Simulation summary

tetragonal KCu3O4 (potassium copper oxide) in #123 | HSE06 | calculated band gap 2.29 eV
monoclinic ordered Hg0.8Cd0.2O in #5 | HSE06 | calculated least direct gap 2.26 eV
cubic NaOCN in #198 | PBE | density 1.46 g/cm³ | cohesive energy 5.23 eV/atom
rhombohedral MnSO3 in #148 | r2SCAN+U | magnetic moment 0.00 μB per atom
Sc3Si5 in P-62m | r2SCAN | shear modulus 78.9 GPa | Young's modulus 188 GPa
triclinic AlVO4 (aluminum vanadium oxide) in #2, element: Li | r2SCAN | mean voltage of filling it with Li 1.75 V | capacity on filling it with Li 62 mAh/g
tetragonal CaZrN2 (calcium zirconium nitride) in #141 | PBE | density 4.98 g/cm³ | energy above competing phases 85 meV/atom | cohesive energy 6.09 eV/atom | states at Fermi level 0.00 per eV per atom
tetragonal TlCaAgTe2 (thallium calcium silver telluride) in #119 | r2SCAN+rVV10 | formation energy -0.74 eV per atom
MgMn2O4 in I41/amd | r2SCAN+U+rVV10 | density 4.34 g/cm³ | energy above competing phases -4 meV/atom
rhombohedral LiCr(CO3)2 in #148 | r2SCAN | volume 9.0 Å³ per atom
2H-LaBr2, compare: mixture | RPBE against the same mixture | energy in RPBE above the mixture of its competing phases -36 meV per atom
cubic Tl2CaO4 (thallium calcium oxide) in #227 | r2SCAN+rVV10 | calculated band gap 1.19 eV